Calculated properties

Calculations on ilmenite-type KSbO3 with DFT-r2SCAN yield a shear modulus G of 36.8 GPa and a Young's modulus of elasticity of 95.3 GPa.
Calculations on Ag2GaBS4 (I-4) with DFT-r2SCAN yield a shear modulus G of 22 GPa and a Young's modulus of elasticity of 59 GPa.
With DFT-r2SCAN, we obtain for V6GaBi (Pm-3) a shear modulus G of 73 GPa and a Young's modulus of elasticity of 181 GPa.
Calculations on Ca2Au5Zn5 (Pmmm) with DFT-r2SCAN yield a shear modulus G of 32 GPa and a Young's modulus of elasticity of 87 GPa.
Calculations on Nb4Ga2C (Fd-3m) with DFT-r2SCAN yield a shear modulus G of 111 GPa and a Young's modulus of elasticity of 281 GPa.
With DFT-r2SCAN, we obtain for Gd3CdO (Pm-3m) a shear modulus G of 48 GPa and a Young's modulus of elasticity of 119 GPa.
With DFT-r2SCAN, we obtain for Lu2ZrO5 (Cmcm) a shear modulus G of 57 GPa and a Young's modulus of elasticity of 154 GPa.
With DFT-r2SCAN, we obtain for Zr2CoNi (Fm-3m) a shear modulus G of 49 GPa and a Young's modulus of elasticity of 131 GPa.
With DFT-r2SCAN, we obtain for HfMo2 (Fd-3m) a shear modulus G of 71 GPa and a Young's modulus of elasticity of 191 GPa.
Calculations on CsCd2Cl5 (Cmcm) with r²SCAN+rVV10 yield a shear modulus G of 13 GPa and a Young's modulus of elasticity of 32 GPa.
Calculations on CNAS (Ca3Al3NbSi2O14) with DFT-r2SCAN yield a shear modulus G of 50 GPa and a Young's modulus of elasticity of 132 GPa.
With DFT-r2SCAN, we obtain for Sr4Ir6O19 (I23) a shear modulus G of 37 GPa and a Young's modulus of elasticity of 100 GPa.